Relaxed structures from a DFT study of a Si vacancy near the interface of nitrided SiO2 on Si(110)

They can include metastable forms and reference structures, such as a clean host or a free molecule. Learned potentials proposed many of the starting structures, and made any amorphous part.

A periodic cell (H4N8O68Si154, charge +4), relaxed in r2SCAN:
234
Lattice="10.8886 0 0 0 11.5491 0 -0.726 -0.4287 31.4864" pbc="T T T"
Si 1.317 7.781 0.497
Si 2.571 5.643 0.654
Si 7.768 1.758 0.848
Si 7.968 5.506 0.913
Si 6.657 7.488 0.914
Si 2.832 9.526 0.86
Si 6.535 11.348 0.901
Si 2.357 1.875 1.049
Si 7.957 9.438 1.014
Si 1.223 11.342 0.97
Si 6.508 3.692 1.149
Si 1.07 3.88 1.061
Si 10.795 7.608 2.583
Si 9.303 1.776 2.693
Si 3.835 5.705 2.727
Si 9.357 5.719 2.793
Si 5.308 7.523 2.842
Si 3.788 1.784 2.933
Si 10.619 3.723 2.922
Si 3.951 9.477 2.896
Si 9.346 9.492 2.899
Si 5.228 11.412 2.864
Si 10.732 11.398 2.883
Si 5.128 3.721 2.987
Si 1.135 7.588 4.638
Si 7.988 1.789 4.688
Si 2.503 5.652 4.681
Si 7.998 5.663 4.734
Si 1.145 3.728 4.786
Si 6.62 3.743 4.785
Si 6.613 7.58 4.785
Si 2.521 9.474 4.754
Si 7.982 9.483 4.803
Si 1.15 11.418 4.824
Si 6.615 11.441 4.763
Si 2.503 1.775 4.866
Si 9.325 1.803 6.649
Si 3.871 5.655 6.635
Si 10.696 7.565 6.621
Si 3.901 1.806 6.744
Si 5.261 3.727 6.708
Si 10.691 3.716 6.705
Si 9.329 5.658 6.682
Si 5.243 7.561 6.688
Si 3.88 9.502 6.683
Si 9.324 9.499 6.733
Si 5.258 11.409 6.701
Si 10.683 11.41 6.73
Si 7.969 1.789 8.591
Si 1.173 3.719 8.613
Si 6.612 3.732 8.621
Si 2.523 5.642 8.585
Si 7.978 5.646 8.62
Si 1.161 7.579 8.577
Si 6.6 7.57 8.616
Si 2.53 9.494 8.612
Si 1.162 11.426 8.642
Si 6.609 11.418 8.637
Si 2.544 1.783 8.664
Si 7.97 9.479 8.654
Si 9.327 1.8 10.522
Si -0.191 3.712 10.52
Si 5.252 3.715 10.54
Si 3.898 5.646 10.521
Si 9.342 5.651 10.547
Si -0.184 7.569 10.533
Si 5.244 7.57 10.538
Si 3.886 9.5 10.542
Si -0.2 -0.137 10.563
Si 3.909 1.782 10.587
Si 9.332 9.486 10.579
Si 5.278 11.398 10.59
Si 1.175 3.691 12.428
Si 6.609 3.74 12.448
Si 6.614 7.563 12.444
Si 6.656 -0.157 12.53
Si 1.165 -0.137 12.479
Si 2.543 1.764 12.505
Si 7.963 1.789 12.453
Si 2.491 5.644 12.451
Si 7.987 5.656 12.486
Si 1.168 7.582 12.477
Si 2.541 9.498 12.47
Si 8.026 9.45 12.548
Si -0.263 3.711 14.277
Si 3.946 5.672 14.278
Si -0.204 -0.155 14.389
Si 3.912 1.745 14.431
Si 9.291 1.75 14.393
Si 5.212 3.697 14.365
Si 9.339 5.664 14.431
Si 5.261 7.619 14.395
Si 3.927 9.552 14.374
Si 5.337 -0.138 14.489
Si -0.036 7.482 14.513
Si 9.425 9.429 14.486
Si 1.048 3.517 16.15
Si 6.577 3.709 16.235
Si 1.062 -0.193 16.348
Si 2.483 1.723 16.311
Si 7.943 1.798 16.328
Si 7.921 5.637 16.33
Si 1.601 7.379 16.334
Si 6.691 7.629 16.262
Si 2.588 9.525 16.286
Si 8.105 9.498 16.441
Si 6.639 -0.17 16.503
Si 3.675 5.819 17.795
Si 5.071 3.781 18.005
Si 5.172 7.676 17.999
Si -0.132 3.803 18.096
Si 9.454 5.736 18.084
Si 0.124 7.464 18.147
Si 9.332 1.883 18.202
Si -0.245 -0.065 18.343
Si 3.697 1.806 18.276
Si 3.774 9.498 18.299
Si 5.12 -0.037 18.378
Si 9.534 9.366 18.362
O 6.098 4.18 19.242
O 0.968 4.009 19.295
H 8.503 2.025 19.434
O 3.227 5.852 19.362
O 5.86 7.383 19.437
O 2.719 8.974 19.454
O 0.709 0.248 19.626
O 9.081 5.965 19.682
O 8.685 8.975 19.707
N 0.664 7.122 19.789
O 5.648 0.466 19.889
N 3.138 1.399 19.905
Si 1.834 8.138 20.567
Si 1.635 1.068 20.666
Si 10.278 6.369 20.755
Si 4.599 1.313 20.86
Si 1.031 3.948 20.934
Si 5.923 4.086 20.88
Si 3.421 5.734 21.004
Si 5.891 7.151 21.048
O 4.892 2.881 21.089
O 0.872 2.376 21.263
N 5.144 5.587 21.341
Si 8.537 8.477 21.265
O 2.498 4.471 21.405
O 7.418 7.326 21.443
O 1.078 9.295 21.407
O 7.295 3.569 21.581
N -0.244 4.906 21.581
N 2.827 7.215 21.663
O 9.827 7.599 21.713
O 5.149 8.345 21.848
O 1.97 0.158 21.932
O 8.24 9.807 22.094
O 4.636 0.67 22.318
O 8.211 0.935 22.267
Si 1.707 10.255 22.551
Si 7.769 2.457 22.718
Si 3.822 8.17 22.769
O 3.104 9.589 23.016
Si 8.027 11.059 23.086
Si 9.98 4.528 23.153
O 9.131 3.136 23.291
O 8.968 5.692 23.623
Si 5.5 0.791 23.692
O 6.446 2.155 23.665
O 6.532 11.086 23.72
O 0.702 10.407 23.758
O 0.456 4.477 24.034
O 4.227 7.59 24.217
O 9.064 10.86 24.296
O 6.735 6.861 24.487
O 4.412 0.709 24.894
Si 8.136 6.167 24.941
Si -0.361 10.624 24.924
Si 5.321 6.987 25.262
Si 0.907 5.196 25.407
O 0.766 6.832 25.368
O 4.798 5.528 25.662
O 9.019 7.293 25.687
O 0.009 0.414 25.756
O 2.369 4.639 25.825
H 7.847 5.022 25.812
O -0.26 9.314 25.878
Si -0.391 7.72 26.142
Si 4.124 -0.058 26.293
O 4.926 10.11 26.27
O -0.256 4.763 26.451
Si 3.813 4.691 26.591
O 5.533 7.735 26.696
O 2.591 11.1 26.713
O 4.63 3.299 26.814
Si -0.463 0.815 27.246
O 8.933 0.182 27.399
Si 5.592 9.182 27.399
O 4.74 0.809 27.507
O -0.466 2.394 27.504
O 7.108 9.697 27.632
O -0.254 7.43 27.736
Si -0.207 3.947 27.823
Si 4.844 2.303 28.07
O 3.561 5.332 28.07
Si 1.872 10.756 28.136
O 0.58 0.152 28.307
Si 8.174 10.665 28.34
O 1.482 9.207 28.411
O 1.236 4.192 28.498
O 9.574 4.554 28.842
O 4.779 9.229 28.839
Si 0.704 7.881 28.942
O 6.199 2.31 28.97
O 9.312 9.721 29.002
O 3.634 2.7 29.058
Si 2.314 5.234 29.099
O 1.779 6.735 29.29
O 2.933 11.073 29.347
O 7.425 -0.016 29.491
O 8.607 2.381 29.809
Si 7.251 1.529 29.938
Si 3.984 10.021 30.014
Si 9.111 3.857 30.21
H 2.613 1.006 30.452
N -0.122 8.021 30.484
Si 9.648 9.331 30.519
Si 3.427 3.098 30.599
N 2.66 4.651 30.694
O 8.045 4.806 30.983
O 3.125 9.074 31.04
O 4.972 10.882 30.968
N 2.592 1.736 31.164
O -0.521 3.575 31.177
H 5.048 7.066 31.199
O 8.267 8.923 31.238
O -0.583 10.641 31.242
O 4.862 3.311 31.295

A periodic cell (H4N8O68Si154), relaxed in r2SCAN:
234
Lattice="10.8886 0 0 0 11.5491 0 -0.726 -0.4287 31.4864" pbc="T T T"
Si 1.319 7.759 0.534
Si 2.533 5.632 0.688
Si 7.741 1.75 0.869
Si 6.67 7.463 0.944
Si 2.81 9.512 0.882
Si 6.537 11.312 0.932
Si 7.96 5.487 0.957
Si 7.955 9.425 1.043
Si 1.25 11.33 0.988
Si 2.357 1.871 1.074
Si 1.082 3.84 1.089
Si 6.495 3.676 1.17
Si 10.78 7.58 2.614
Si 9.318 1.742 2.703
Si 3.826 5.677 2.748
Si 9.349 5.678 2.836
Si 10.605 3.714 2.933
Si 5.301 7.5 2.87
Si 3.959 9.436 2.902
Si 9.355 9.457 2.916
Si 5.222 11.387 2.884
Si 10.73 11.378 2.889
Si 3.793 1.733 2.952
Si 5.101 3.701 2.992
Si 7.978 1.756 4.685
Si 2.488 5.623 4.703
Si 1.136 7.54 4.668
Si 1.149 3.676 4.793
Si 6.61 3.694 4.791
Si 7.979 5.632 4.772
Si 6.612 7.528 4.814
Si 2.514 9.44 4.764
Si 7.978 9.446 4.825
Si 1.152 11.368 4.834
Si 6.626 11.384 4.773
Si 2.491 1.742 4.876
Si 9.323 1.746 6.648
Si 3.868 5.595 6.649
Si 5.252 3.677 6.713
Si 10.688 3.67 6.707
Si 9.333 5.598 6.703
Si 5.23 7.519 6.715
Si 10.69 7.525 6.652
Si 3.873 9.444 6.697
Si 5.251 11.36 6.705
Si 10.674 11.361 6.737
Si 3.894 1.742 6.754
Si 9.32 9.437 6.753
Si 7.955 1.726 8.582
Si 1.17 3.652 8.613
Si 6.613 3.665 8.623
Si 2.522 5.584 8.597
Si 7.969 5.594 8.632
Si 1.163 7.511 8.603
Si 6.591 7.504 8.645
Si 2.524 9.439 8.631
Si 6.602 11.346 8.643
Si 2.534 1.722 8.676
Si 7.959 9.42 8.675
Si 1.149 11.353 8.658
Si 9.313 1.714 10.512
Si -0.224 3.637 10.494
Si 5.256 3.656 10.537
Si 3.888 5.571 10.531
Si 3.913 1.714 10.594
Si 9.328 5.585 10.562
Si -0.185 7.5 10.562
Si 5.237 7.498 10.573
Si 3.885 9.429 10.564
Si 9.304 9.389 10.616
Si -0.223 11.331 10.579
Si 5.281 11.333 10.605
Si 1.136 3.623 12.386
Si 6.615 3.662 12.449
Si 2.488 5.541 12.433
Si 2.538 1.71 12.503
Si 7.973 1.731 12.451
Si 7.981 5.593 12.509
Si 1.182 7.495 12.505
Si 2.538 9.433 12.496
Si 6.676 11.316 12.54
Si 1.163 11.351 12.484
Si 6.519 7.44 12.552
Si 7.988 9.333 12.598
Si 5.199 3.609 14.321
Si -0.181 3.674 14.318
Si -0.222 -0.182 14.389
Si 3.934 1.634 14.425
Si 9.318 1.756 14.38
Si 9.379 5.611 14.433
Si 3.925 9.435 14.411
Si 3.581 5.311 14.499
Si 5.074 7.374 14.492
Si 9.448 9.373 14.504
Si 5.347 11.307 14.487
Si 0.021 7.431 14.571
Si 1.571 3.953 15.87
Si 2.439 1.796 16.244
Si 6.534 3.724 16.222
Si 1.081 -0.145 16.324
Si 7.957 1.844 16.312
Si 7.926 5.64 16.314
Si 6.657 7.605 16.254
Si 2.579 9.572 16.312
Si 8.08 9.488 16.421
Si 6.671 -0.151 16.494
Si 1.663 7.407 16.479
Si 0.163 4.024 17.821
Si 3.576 5.999 17.798
Si 9.566 2.102 18.003
Si 4.965 3.908 17.958
Si 9.53 5.806 18.001
Si 5.182 7.693 18.01
Si 0.091 7.621 18.148
Si 3.7 1.854 18.203
Si -0.258 0.025 18.289
Si 5.132 0.03 18.35
Si 3.824 9.549 18.293
Si 9.489 9.458 18.354
O 1.036 4.123 19.226
O 5.996 4.267 19.226
H 8.888 2.453 19.291
O 3.217 5.985 19.412
O 5.858 7.473 19.483
O 2.78 9.042 19.494
O 0.689 0.262 19.613
O 9.137 5.956 19.622
O 8.642 9.059 19.719
N 0.669 7.203 19.781
O 5.661 0.544 19.876
N 3.135 1.435 19.863
Si 1.63 1.11 20.608
Si 1.851 8.196 20.554
Si 10.296 6.415 20.703
Si 4.583 1.367 20.82
Si 1.05 4.012 20.851
Si 5.875 4.141 20.85
Si 3.415 5.805 21.018
O 4.861 2.93 21.113
Si 5.884 7.2 21.068
O 0.871 2.439 21.175
Si 8.529 8.509 21.247
O 2.496 4.528 21.404
N 5.134 5.64 21.381
O 1.085 9.35 21.404
O 7.263 3.605 21.535
O 7.415 7.359 21.47
N -0.219 4.957 21.552
N 2.81 7.277 21.703
O 9.817 7.624 21.683
O 1.943 0.234 21.918
O 5.158 8.385 21.91
O 8.257 9.819 22.129
O 8.199 0.967 22.237
O 4.621 0.708 22.289
Si 1.707 10.323 22.529
Si 7.748 2.497 22.66
Si 3.805 8.227 22.787
O 3.1 9.661 23.029
Si 9.984 4.564 23.097
Si 8.024 11.099 23.068
O 9.115 3.177 23.229
O 6.438 2.186 23.633
O 8.965 5.721 23.595
Si 5.486 0.822 23.654
O 0.696 10.459 23.744
O 6.526 11.122 23.698
O 0.423 4.49 24.038
O 4.2 7.649 24.251
O 9.057 10.939 24.293
O 6.707 6.859 24.484
O 4.416 0.713 24.879
Si 8.12 6.17 24.909
Si -0.37 10.652 24.907
Si 5.296 7.008 25.265
Si 0.875 5.194 25.416
O 0.735 6.831 25.384
O 4.758 5.554 25.666
O 8.99 7.288 25.686
O 0.019 0.418 25.769
O 2.344 4.644 25.831
H 7.838 5.01 25.762
O -0.295 9.318 25.833
Si -0.422 7.731 26.143
Si 4.131 -0.048 26.287
O 4.955 10.132 26.286
O -0.278 4.755 26.47
Si 3.788 4.704 26.605
O 5.534 7.747 26.699
O 2.603 11.087 26.707
O 4.621 3.32 26.826
Si -0.457 0.806 27.262
O 8.946 0.16 27.407
Si 5.601 9.188 27.418
O 4.722 0.837 27.493
O -0.474 2.385 27.509
O 7.124 9.681 27.644
O -0.296 7.466 27.738
Si -0.216 3.938 27.847
Si 4.834 2.321 28.09
O 3.544 5.336 28.082
Si 1.887 10.742 28.14
O 0.602 0.151 28.308
O 1.472 9.197 28.389
Si 8.178 10.659 28.366
O 1.24 4.17 28.484
O 4.784 9.216 28.848
O 9.577 4.538 28.875
O 6.193 2.304 28.974
Si 0.678 7.884 28.956
O 9.316 9.726 29.032
O 3.626 2.712 29.073
Si 2.297 5.22 29.122
O 1.744 6.719 29.247
O 2.953 11.048 29.339
O 7.402 -0.012 29.48
O 8.592 2.37 29.799
Si 7.234 1.525 29.977
Si 3.98 9.99 30.043
Si 9.12 3.826 30.252
H 2.718 0.969 30.518
N -0.121 8.019 30.495
Si 3.425 3.101 30.629
Si 9.655 9.331 30.558
N 2.633 4.645 30.707
O 8.06 4.772 31.026
O 3.099 9.039 31.031
O 4.963 10.851 30.989
N 2.629 1.722 31.195
O -0.499 3.511 31.176
H 5.059 7.069 31.228
O 4.87 3.351 31.289
O 8.269 8.916 31.255
O -0.579 10.649 31.256

A periodic cell (H4N8O68Si154, charge -2), relaxed in r2SCAN:
234
Lattice="10.8886 0 0 0 11.5491 0 -0.726 -0.4287 31.4864" pbc="T T T"
Si 1.31 7.778 0.539
Si 2.524 5.648 0.687
Si 7.73 1.777 0.873
Si 7.95 5.518 0.937
Si 6.657 7.499 0.931
Si 2.793 9.54 0.891
Si 6.517 11.342 0.926
Si 7.948 9.459 1.028
Si 1.23 11.355 0.998
Si 2.336 1.895 1.086
Si 1.062 3.866 1.092
Si 6.484 3.706 1.162
Si 10.762 7.622 2.608
Si 9.298 1.786 2.714
Si 3.807 5.719 2.746
Si 9.325 5.723 2.824
Si 10.586 3.761 2.936
Si 5.283 7.546 2.859
Si 3.939 9.482 2.907
Si 9.334 9.501 2.907
Si 5.203 11.434 2.878
Si 10.709 11.422 2.892
Si 3.773 1.781 2.958
Si 5.089 3.747 2.986
Si 7.952 1.816 4.695
Si 2.467 5.681 4.704
Si 1.11 7.598 4.663
Si 1.122 3.737 4.805
Si 6.583 3.754 4.797
Si 7.953 5.692 4.765
Si 6.583 7.586 4.808
Si 2.491 9.498 4.77
Si 7.951 9.505 4.815
Si 1.127 11.428 4.839
Si 6.598 11.445 4.773
Si 2.468 1.803 4.882
Si 10.658 7.596 6.639
Si 9.291 1.822 6.663
Si 10.658 3.745 6.721
Si 5.225 3.752 6.723
Si 3.836 5.668 6.657
Si 9.299 5.67 6.699
Si 5.202 7.592 6.713
Si 3.842 9.518 6.71
Si 9.287 9.51 6.743
Si 5.223 11.438 6.71
Si 10.642 11.434 6.739
Si 3.864 1.819 6.763
Si 7.93 1.818 8.608
Si 1.128 3.742 8.639
Si 6.575 3.75 8.642
Si 2.484 5.673 8.604
Si 7.94 5.674 8.632
Si 1.116 7.596 8.592
Si 6.562 7.589 8.642
Si 2.479 9.522 8.64
Si 1.113 -0.101 8.661
Si 6.568 -0.111 8.652
Si 2.493 1.815 8.68
Si 7.926 9.513 8.665
Si 3.839 5.673 10.546
Si -0.229 7.604 10.548
Si 5.214 -0.118 10.595
Si 10.642 -0.1 10.587
Si 3.857 1.812 10.6
Si 9.272 1.829 10.558
Si -0.236 3.747 10.555
Si 5.2 3.751 10.551
Si 9.289 5.681 10.566
Si 5.2 7.599 10.561
Si 3.835 9.519 10.575
Si 9.284 9.516 10.59
Si 1.141 -0.112 12.497
Si 6.565 -0.131 12.542
Si 2.505 1.808 12.53
Si 7.868 1.827 12.476
Si 1.139 3.741 12.467
Si 6.517 3.785 12.49
Si 2.474 5.697 12.473
Si 7.912 5.689 12.49
Si 1.096 7.601 12.502
Si 6.544 7.61 12.494
Si 2.494 9.505 12.517
Si 7.959 9.502 12.547
Si -0.309 3.732 14.313
Si -0.242 -0.128 14.396
Si 9.27 1.778 14.359
Si 5.105 3.825 14.394
Si 9.351 5.736 14.352
Si 5.176 7.634 14.422
Si 9.417 9.418 14.418
Si 5.228 -0.152 14.516
Si 3.887 1.81 14.467
Si 3.689 5.785 14.499
Si 3.772 9.53 14.519
Si 0.001 7.538 14.584
Si 6.593 3.733 16.194
Si 1.108 3.79 16.15
Si 1.116 -0.092 16.318
Si 7.922 1.796 16.292
Si 2.407 1.869 16.3
Si 7.967 5.664 16.268
Si 2.047 5.942 16.344
Si 6.691 7.63 16.254
Si 2.241 9.406 16.346
Si 8.13 9.492 16.385
Si 6.634 -0.186 16.471
Si 3.801 5.689 17.889
Si 0.477 7.357 17.907
Si 5.177 3.781 18.027
Si 9.601 5.726 17.954
Si 5.153 7.6 17.975
Si -0.172 3.702 18.063
Si 3.754 1.809 18.204
Si 9.291 1.826 18.205
Si 9.717 9.269 18.202
Si 3.73 9.435 18.168
Si -0.227 -0.078 18.269
Si 5.083 -0.095 18.315
O 0.97 3.941 19.273
O 6.259 4.096 19.279
H 8.417 1.895 19.412
O 3.28 5.807 19.457
O 5.802 7.517 19.493
O 2.878 8.982 19.544
O 0.711 0.247 19.601
O 9.204 6.027 19.558
O 8.856 8.911 19.588
N 0.797 7.103 19.715
O 5.636 0.424 19.858
N 3.162 1.44 19.883
Si 1.936 8.097 20.532
Si 1.665 1.058 20.608
Si 10.394 6.375 20.628
Si 4.62 1.307 20.805
Si 1.079 3.915 20.892
Si 5.999 4.061 20.876
Si 3.489 5.688 21.045
Si 5.942 7.147 21.045
O 4.975 2.853 21.13
Si 8.639 8.434 21.119
O 0.914 2.351 21.285
N 5.23 5.557 21.374
O 7.495 7.317 21.37
O 1.149 9.222 21.422
O 2.525 4.44 21.458
N -0.2 4.904 21.531
O 7.363 3.567 21.635
O 9.908 7.561 21.643
N 2.899 7.183 21.709
O 2.004 0.128 21.883
O 5.266 8.276 22.005
O 8.328 9.78 21.962
O 8.291 0.915 22.234
O 4.664 0.663 22.291
Si 1.779 10.227 22.505
Si 7.843 2.429 22.707
Si 3.868 8.138 22.795
O 3.174 9.581 23.025
Si 8.087 11.003 22.969
Si 10.016 4.538 23.076
O 9.203 3.119 23.293
Si 5.562 0.735 23.626
O 8.975 5.676 23.585
O 6.591 11.022 23.618
O 6.535 2.082 23.674
O 0.797 10.394 23.755
O 0.46 4.511 24.025
O 9.111 10.791 24.202
O 4.207 7.586 24.298
O 6.733 6.832 24.506
O 4.502 0.64 24.871
Si 8.153 6.144 24.897
Si -0.323 10.599 24.856
Si 5.324 6.969 25.29
Si 0.903 5.192 25.406
O 0.778 6.829 25.41
O -0.011 0.4 25.708
O 4.815 5.508 25.71
O 9.027 7.275 25.655
O 2.37 4.637 25.829
H 7.885 5 25.779
O -0.253 9.308 25.848
Si -0.398 7.722 26.14
Si 4.161 -0.091 26.271
O 4.966 10.079 26.303
O -0.253 4.744 26.458
Si 3.803 4.676 26.615
O 5.564 7.704 26.735
O 2.62 11.061 26.675
O 4.603 3.274 26.832
Si -0.465 0.785 27.206
O 8.935 0.15 27.379
Si 5.61 9.151 27.443
O 4.727 0.797 27.493
O -0.477 2.365 27.474
O -0.312 7.461 27.74
O 7.127 9.662 27.676
Si -0.212 3.916 27.826
Si 4.822 2.28 28.094
O 3.546 5.308 28.093
Si 1.892 10.723 28.103
O 0.601 0.128 28.244
O 1.484 9.178 28.371
Si 8.186 10.659 28.364
O 1.242 4.137 28.479
O 9.581 4.527 28.85
Si 0.671 7.879 28.949
O 4.782 9.198 28.866
O 6.181 2.281 28.976
O 9.338 9.74 29.021
O 3.615 2.676 29.078
Si 2.286 5.201 29.118
O 1.725 6.699 29.228
O 2.944 11.043 29.311
O 7.425 -0.008 29.484
O 8.581 2.385 29.788
Si 7.234 1.526 29.986
Si 3.969 9.999 30.041
Si 9.113 3.841 30.239
H 2.685 0.97 30.526
N -0.119 8.033 30.488
Si 3.412 3.095 30.628
Si 9.659 9.348 30.553
N 2.619 4.639 30.704
O 8.052 4.797 31
O 3.083 9.064 31.036
O 4.95 10.879 30.972
N 2.609 1.725 31.202
O -0.512 3.529 31.17
H 5.055 7.109 31.209
O 8.262 8.942 31.235
O -0.582 10.669 31.248
O 4.86 3.356 31.275

A periodic cell (H4N8O68Si154, charge +1, net moment 1 μB), relaxed in r2SCAN:
234
Lattice="10.8886 0 0 0 11.5491 0 -0.726 -0.4287 31.4864" pbc="T T T"
Si 1.331 7.769 0.551
Si 2.545 5.644 0.694
Si 7.752 1.769 0.874
Si 6.682 7.486 0.934
Si 2.817 9.527 0.893
Si 6.546 11.332 0.936
Si 7.971 5.509 0.954
Si 7.966 9.447 1.04
Si 1.262 11.347 0.987
Si 2.371 1.885 1.075
Si 1.095 3.852 1.092
Si 6.509 3.697 1.167
Si 10.79 7.604 2.617
Si 9.333 1.768 2.703
Si 3.839 5.702 2.746
Si 9.363 5.702 2.83
Si 10.619 3.74 2.935
Si 5.313 7.527 2.859
Si 3.974 9.463 2.905
Si 9.37 9.485 2.909
Si 5.232 11.416 2.885
Si 10.743 11.405 2.884
Si 3.805 1.762 2.953
Si 5.114 3.728 2.987
Si 7.992 1.791 4.682
Si 2.501 5.656 4.7
Si 1.151 7.574 4.665
Si 1.162 3.711 4.797
Si 6.627 3.729 4.782
Si 7.993 5.666 4.763
Si 6.628 7.561 4.798
Si 2.527 9.475 4.763
Si 7.99 9.481 4.813
Si 1.166 11.404 4.827
Si 6.642 11.42 4.768
Si 2.504 1.777 4.875
Si 9.336 1.79 6.646
Si 3.886 5.636 6.64
Si 10.699 7.565 6.64
Si 3.915 1.787 6.746
Si 5.27 3.72 6.703
Si 10.7 3.713 6.71
Si 9.344 5.639 6.694
Si 5.248 7.559 6.695
Si 3.895 9.485 6.689
Si 9.333 9.48 6.737
Si 5.269 11.405 6.7
Si 10.686 11.404 6.726
Si 7.977 1.781 8.587
Si 1.187 3.703 8.615
Si 6.624 3.713 8.618
Si 2.54 5.632 8.587
Si 7.983 5.639 8.622
Si 1.179 7.557 8.582
Si 6.609 7.553 8.621
Si 2.537 9.485 8.614
Si 1.18 11.408 8.632
Si 6.619 11.401 8.639
Si 2.551 1.778 8.662
Si 7.974 9.473 8.655
Si 9.353 1.772 10.511
Si -0.18 3.701 10.52
Si 5.26 3.707 10.529
Si 3.893 5.627 10.528
Si 9.353 5.633 10.545
Si -0.171 7.555 10.534
Si 5.247 7.556 10.536
Si 3.89 9.481 10.548
Si -0.18 11.4 10.548
Si 3.912 1.772 10.587
Si 9.351 9.473 10.57
Si 5.271 11.392 10.585
Si 7.99 1.763 12.434
Si 1.174 3.693 12.438
Si 6.647 3.688 12.418
Si 6.622 7.559 12.443
Si 6.649 -0.166 12.519
Si 1.167 -0.145 12.479
Si 2.542 1.764 12.507
Si 2.533 5.624 12.463
Si 7.984 5.639 12.469
Si 1.182 7.549 12.479
Si 8.017 9.449 12.515
Si 2.535 9.485 12.481
Si -0.24 3.698 14.307
Si 5.264 3.67 14.298
Si 3.96 5.612 14.348
Si -0.228 -0.154 14.38
Si 3.901 1.742 14.447
Si 9.291 1.765 14.39
Si 9.332 5.637 14.412
Si 5.272 7.575 14.36
Si 3.927 9.508 14.389
Si 5.312 -0.155 14.481
Si -0.096 7.5 14.472
Si 9.392 9.433 14.451
Si 1.177 3.699 16.143
Si 6.53 3.698 16.245
Si 1.054 -0.203 16.332
Si 2.388 1.722 16.288
Si 7.91 1.796 16.322
Si 7.897 5.623 16.311
Si 1.47 7.459 16.326
Si 6.67 7.606 16.25
Si 2.558 9.531 16.296
Si 2.769 5.435 16.352
Si 8.084 9.483 16.421
Si 6.626 -0.189 16.488
O 3.795 5 17.633
Si -0.178 3.761 18.004
Si 4.922 3.805 17.96
Si 9.447 5.708 18.045
Si 5.131 7.65 17.954
Si 0.057 7.486 18.142
Si 3.667 1.765 18.225
Si 9.307 1.87 18.192
Si -0.288 -0.08 18.308
Si 3.78 9.464 18.296
Si 5.1 -0.047 18.355
Si 9.491 9.359 18.354
O 0.916 4.008 19.247
O 5.883 4.238 19.254
H 8.482 1.971 19.432
O 5.68 7.226 19.443
O 2.804 8.908 19.549
O 0.651 0.219 19.634
O 9.077 5.933 19.671
O 8.586 9.013 19.705
N 0.708 7.062 19.79
O 5.626 0.474 19.891
N 3.102 1.374 19.897
Si 1.599 1.048 20.63
Si 1.822 8.108 20.567
Si 10.269 6.353 20.717
Si 4.548 1.279 20.843
Si 0.962 3.93 20.849
Si 5.852 4.023 20.858
Si 5.84 7.151 21.03
O 4.825 2.849 21.174
O 2.49 4.481 21.244
Si 8.498 8.467 21.229
O 0.867 2.379 21.254
O 7.367 7.315 21.41
O 1.079 9.25 21.435
O 7.251 3.527 21.524
N 5.114 5.556 21.455
Si 3.44 5.697 21.506
N -0.235 4.909 21.585
O 9.791 7.585 21.664
N 2.8 7.208 21.792
O 5.119 8.358 21.839
O 1.901 0.163 21.934
O 8.222 9.754 22.139
O 4.595 0.624 22.31
O 8.2 0.905 22.257
Si 1.669 10.263 22.551
Si 7.742 2.429 22.674
Si 3.841 8.252 22.822
O 3.09 9.643 23.04
Si 9.97 4.518 23.14
Si 8.011 11.035 23.087
O 9.096 3.134 23.244
O 6.421 2.129 23.628
O 8.957 5.682 23.619
Si 5.47 0.763 23.671
O 6.509 11.063 23.706
O 0.663 10.376 23.761
O 0.432 4.465 24.046
O 4.255 7.648 24.25
O 9.041 10.873 24.308
O 6.724 6.834 24.5
O 4.404 0.679 24.891
Si 8.131 6.139 24.946
Si -0.387 10.612 24.938
Si 5.327 6.995 25.302
Si 0.877 5.175 25.436
O 0.74 6.811 25.389
O 4.746 5.549 25.655
O 9.002 7.258 25.706
O 0.01 0.396 25.761
O 2.356 4.627 25.816
H 7.836 4.98 25.796
O -0.299 9.291 25.873
Si -0.413 7.703 26.176
Si 4.126 -0.07 26.311
O 4.958 10.113 26.302
O -0.284 4.737 26.47
Si 3.792 4.689 26.615
O 5.555 7.736 26.724
O 2.599 11.062 26.712
O 4.634 3.313 26.824
Si -0.454 0.797 27.262
O 8.949 0.154 27.402
Si 5.613 9.185 27.446
O 4.719 0.831 27.499
O -0.461 2.378 27.498
O 7.136 9.677 27.654
O -0.283 7.429 27.76
Si -0.21 3.927 27.857
Si 4.844 2.315 28.097
O 3.547 5.339 28.077
Si 1.886 10.729 28.153
O 0.606 0.145 28.304
O 1.467 9.186 28.39
Si 8.192 10.657 28.378
O 1.253 4.176 28.471
O 9.586 4.536 28.876
O 4.793 9.212 28.864
O 6.206 2.295 28.969
Si 0.685 7.876 28.978
O 9.337 9.725 29.028
O 3.637 2.722 29.072
Si 2.306 5.22 29.131
O 1.761 6.72 29.259
O 2.957 11.042 29.341
O 7.42 -0.012 29.488
O 8.604 2.375 29.797
Si 7.248 1.527 29.986
Si 3.988 9.994 30.059
Si 9.127 3.831 30.259
H 2.738 0.972 30.526
N -0.113 8.022 30.508
Si 3.441 3.107 30.633
Si 9.669 9.341 30.562
N 2.642 4.646 30.71
O 8.069 4.783 31.022
O 3.107 9.044 31.041
O 4.97 10.867 30.991
N 2.649 1.729 31.199
O -0.488 3.519 31.178
H 5.077 7.093 31.214
O 8.274 8.94 31.247
O -0.56 10.661 31.248
O 4.891 3.364 31.279
